the reaction Rh(cod)(Cp)* → Rh(cyclo[CCHCHCHCH])(cod)* + H* on Rh(111) precovered with 5.1 H per nm² (1.57 nm² cell, cod: 1,5-cyclooctadiene) was studied in optB88-vdW//rev-vdW-DF2 (remark: the same calculation in rev-vdW-DF2 missed its lab check on clean surfaces' barriers; the barrier may be too high, as the path starts above the reactants' lowest state; any barrier to entering the layer is left out), where its ETS relative to the gas-phase reactant equals -1.06 eV.
The reaction O-H* + HfCl4 → O-HfCl3* + HCl (first ligand exchange) on hydroxylated α-Al2O3(1-102), with 4.1 terminal OH and 4.1 bridging OH per nm² (1.22 nm² cell) was studied in HSE06-D3(BJ)//r2SCAN+rVV10 (remark: r2SCAN+rVV10 missed its lab check on barriers), where its activation energy from an intermediate equals 1.76 eV, its apparent barrier referenced to separated reactants equals -2.34 eV, its reverse barrier from an intermediate equals 1.80 eV and its Ea,overall incl. desorption (largest energy increase from any state to a later one) equals 1.93 eV.
W-doped Pd(100) (one substitutional dopant, site 1.9 Å below the surface) was studied in BEEF-vdW on rescaled rev-vdW-DF2 geometries (remark: the same calculation in rev-vdW-DF2 missed its lab check on pure metals), where its ΔE_sub (W from W(s), Pd to Pd(s)) equals -1.32 eV and its E_seg (vs. equivalent site 3.9 Å deep, negative when this site is preferred) equals -0.10 eV.
Within r2SCAN, the H-N pair (H_i–N_i) in Si (elemental silicon) (charge 0, C1 symmetry, local vibrational mode: the 3rd highest of 4) (remark: the structure may be metastable in r2SCAN) is found to have a KE(defect N)/KE(mode) of 0.70, a KE(defect H)/KE(mode) of 0.10, a kinetic energy distribution (KED) fraction for one silicon atom 1.70 Å from the defect's nitrogen of 0.10, a kinetic energy distribution (KED) fraction for one silicon atom 1.71 Å from the defect's nitrogen of 0.09 and a displacement angle θ relative to ⟨111⟩ (defect N) of 1 deg.
Within rev-vdW-DF2//r2SCAN+rVV10, the etch step (*O)2SnF2 + HCl(g) → (*O)SnClF2 + *OH (HCl breaking the Sn-O back bond; once the site has reacted with 1 HF; Sn in place of the reacting Si atom; the site also has a dative bond to *OH) on α-cristobalite SiO2(101) with 4.9 single silanols per nm² (1.63 nm² cell) (remark: not checked against measurements) is found to have an energy of reaction from isolated reactants to product at the most favorable site sampled of -1.08 eV.
An O atom (neighbours Ga at 1.81 Å (which has 3 O), Zn at 1.91 Å (4 O), In at 2.08 Å (5 O); 3.01 Å from the defect) at an O vacancy (charge +1; the missing O was bonded to 1 In and 2 Ga; nearest metals In at 1.8 Å, Ga at 1.8 Å, Ga at 2.8 Å, Ga at 3.2 Å and Zn at 3.6 Å) in amorphous InGaZnO4 with a low mass density of 4.75 g cm⁻³ was studied in r2SCAN (remark: not checked against measurements; a learned potential made the glass; this form is never the stable one in HSE06), where its contact hyperfine parameter for O-17 equals -39.1 MHz, its principal ¹⁷O hyperfine coupling constant of smallest magnitude equals -28.9 MHz, its intermediate-magnitude principal value of the ¹⁷O hyperfine tensor equals -29.1 MHz and its largest-magnitude ¹⁷O A-tensor principal component equals -59.4 MHz.
Al(CH3)3 on Al-terminated RuAl(100) was studied in optB88-vdW//rev-vdW-DF2 (remark: the same calculation in rev-vdW-DF2 missed its lab check), where its E_ads (negative if bound) equals -1.47 eV and its reaction energy of formation from solid aluminum, gaseous CH4 and gaseous H2 equals 0.35 eV.
Within CCSD(T)//PBE0-D3(BJ), the gas-phase reaction W(iPr)F5 → WF5 + iPr is found to have a BDE_298 of 189.5 kJ mol⁻¹.
Within rev-vdW-DF2, an adlayer of HCOO on Ru(0001) (1.02 nm² cell) is found to have a coverage-dependent average formation energy per adsorbate, θ = 1.0 nm⁻², relative to H2O, CH4 and H2 in the gas phase of 0.67 eV, a coverage-dependent average formation energy per adsorbate, θ = 4.9 nm⁻², relative to H2O, CH4 and H2 in the gas phase of 0.54 eV, a coverage-dependent average formation energy per adsorbate, θ = 5.9 nm⁻², relative to H2O, CH4 and H2 in the gas phase of 0.52 eV, a coverage-dependent average formation energy per adsorbate, θ = 6.9 nm⁻², relative to H2O, CH4 and H2 in the gas phase of 0.52 eV, a coverage-dependent average formation energy per adsorbate, θ = 7.9 nm⁻², relative to H2O, CH4 and H2 in the gas phase of 0.51 eV and a coverage-dependent average formation energy per adsorbate, θ = 8.8 nm⁻², relative to H2O, CH4 and H2 in the gas phase of 0.89 eV.
Within HSE06, substitutional As on the B site (As_B) in freestanding monolayer h-BN (remark: such sites, shapes and spins missed their lab check) is found to have a total spin magnetisation (q = +1) of 1 Bohr magnetons, a d(As–N) to the nearest neighbour at q = +1 of 1.76 Å, a q_Bader(As), charge state +1 of 1.87 e, a total spin magnetisation (q = 0) of 0.0 Bohr magnetons, a d(As–N) to the nearest neighbour at q = 0 of 1.83 Å and a q_Bader(As), charge state 0 of 1.59 e.
Within ωB97M-V//ωB97X-D3(BJ), the fragmentation of gaseous HOCO⁺ to CO2⁺ and a neutral H atom (parent molecule: hydroxyformyl radical) (remark: not checked against measurements) is found to have a ΔE_diss(0 K) of 5.69 eV.
An In atom (with a share of the trapped electrons; neighbours O at 2.11, 2.11, 2.35 and 2.43 Å; nearest metal Ga at 2.74 Å; 2.82 Å from the defect) at interstitial H (charge -1; as a hydroxyl; nearest metals In at 2.5 Å, In at 2.7 Å, Zn at 2.7 Å, In at 2.8 Å and Ga at 3.0 Å) in amorphous mixed oxide of indium, gallium and zinc in the atomic proportions 2:1:1 was studied in HSE06 on r2SCAN geometries (remark: such values missed their lab check, which had only other elements; a learned potential made the glass; metals trap two of the electrons, and in HSE06 such forms are almost never as stable as charge +1; includes a lasting rearrangement of the glass), where its nuclear quadrupole interaction constant C_Q(¹¹⁵In) equals -391 MHz and its η (EFG) equals 0.57.
the gas-phase dissociation GaMe2(NSi2H6) → GaMe2 + NSi2H6 was studied in r2SCAN-D4//ωB97X-D3(BJ) (remark: not checked against measurements), where its bond strength (BDE, 0 K) equals 4.05 eV.
the aqueous species CuO(H2O)4⁺ (square pyramidal, triplet) was studied in ωB97M-V/SMD//B3LYP-D4 with 12 explicit outer waters, where its average total IAO charge on the outer-sphere water molecules equals 0.35 e.
Within DD-PBE0 on HSE06 geometries, the H-H pair (H_i–H_i) in baddeleyite (zirconium(IV) oxide) (charge -1, spin 1/2, about C1 symmetry, nucleus: Zr with 7 O at 2.05 to 2.28 Å, 5.72 Å from the atom with the most spin) (remark: hardly checked against measurements for such a metal; this charge is never the stable one; the orbital term is left out, and may be large; the isotropic part lacks core polarization) is found to have an axial hyperfine parameter b of ⁹¹Zr (defined by A∥ = a + 2b) of 0.33 MHz.
Within r2SCAN+rVV10, a top Sc atom (originally bonded to 5 F) carrying 2 NH3 on 5-fold site on the ScF3(100) surface (1.62 nm^2 surface supercell) (remark: a state may be metastable) is found to have a Sc Bader charge of 2.25 e, a total Bader charge of the ligands of 0.17 e, a Δz(Sc), outward positive of 0.26 Å, a length of the shortest bond between Sc and a surface atom of 2.06 Å and a number of surface atoms still bonded to the Sc atom of 5.
An O atom (neighbours In at 2.08 Å (which has 5 O), In at 2.11 Å (6 O), In at 2.16 Å (5 O)) in amorphous mixed oxide of indium, gallium and zinc in the atomic proportions 3:1:1 (non-defective cell, melt-quench realization 3, spectrum broadened by 1 eV, photon energies calibrated using the experimental ZnO peak) was studied in r2SCAN with half a core hole (remark: not checked against measurements; a learned potential made the glass), where its O K-edge XANES peak height (absolute cross section, peak 1 of 3) equals 0.96 Mb, its σ_abs at O K-edge peak 2 of 3 equals 1.32 Mb and its O K-edge NEXAFS cross section at the 3rd of 3 maxima equals 0.43 Mb.
Within r2SCAN+rVV10, acetylacetone (enol) adsorbed on a free monolayer of WSe2 (coverage 0.66 per nm², intact) is found to have a shortest nonbonded H···Se distance between adsorbate H and surface Se of 2.98 Å.
Within r2SCAN+rVV10, trisilylamine adsorbed on TiN(111), with a full layer of O in the places of the next N (coverage 1.08 per nm², intact) (remark: an idealized termination) is found to have a net QTAIM charge of the adsorbate of 0.04 e and a change in work function on adsorption (ΔΦ) of 0.06 eV.
Within r2SCAN, Ge (germanium) [Fd-3m] (stretched along [221], otherwise unconstrained) is found to have a spacing of the Ge-Ge neighbours stretched most by the load at 12.5% strain in tension of 2.663 Å, a spacing of the Ge-Ge neighbours stretched most by the load at 15% strain in tension of 2.706 Å, a spacing of the Ge-Ge neighbours stretched most by the load at 17.5% strain in tension of 2.755 Å, a spacing of the Ge-Ge neighbours stretched most by the load at 20% strain in tension of 2.795 Å, a spacing of the Ge-Ge neighbours stretched most by the load at 22.5% strain in tension of 2.853 Å and a spacing of the Ge-Ge neighbours stretched most by the load at 25% strain in tension of 2.907 Å.
Within LAK, La3Ta2N6 [I4/mmm] (structure optimized with r2SCAN) is found to have a ballistic-limit conductance per cross-sectional area, current crossing the (001) plane of 0.0247 ×10¹⁵ S/m², a ballistic-limit conductance per cross-sectional area, current crossing the (100) plane of 0.232 ×10¹⁵ S/m², a ballistic-limit conductance per cross-sectional area, current crossing the (110) plane of 0.246 ×10¹⁵ S/m², a ballistic-limit conductance per cross-sectional area, current crossing the (101) plane of 0.227 ×10¹⁵ S/m² and a ballistic-limit conductance per cross-sectional area, current crossing the (111) plane of 0.244 ×10¹⁵ S/m².
Substitutional W on the Al site (W_Al) in yttrium aluminum garnet (Y3Al5O12) (Wyckoff 16a site, 6-fold coordinated by O, mean neighbour distance 1.92 Å) was studied in DD-RSH-CAM (remark: spin-orbit coupling matters here, and is left out; less sure for a partly filled d or f shell; the carriers may be the host's own; a charge may not be stable; the host's gap may be too wide), where its acceptor ionization energy (0/−) equals 7.47 eV and its (0/−) defect level below the bottom of the conduction band equals 0.61 eV.
Within r2SCAN-D4//ωB97X-D3(BJ), the gas-phase dissociative ionization e⁻ + Si(O)Me → SiO + CH3⁺ + 2 e⁻ (remark: not checked against measurements) is found to have a 0 K thermochemical threshold energy of 11.25 eV.
Within r2SCAN ΔSCF on r2SCAN+rVV10 geometries, a C atom (in C4H9S; bonded to 3 H and C) of reacted BuSH (split into C4H9S (on Mo) and H (on Mo)) on clean Mo(110) (adsorbate coverage of 0.89 per nm²) (remark: not checked against measurements; other products may be lower) is found to have an initial-state part of the C 1s shift (relative to C bonded to 3 H and C in gaseous BuSH, after adding the adsorbate-free surface's work function) of 0.51 eV.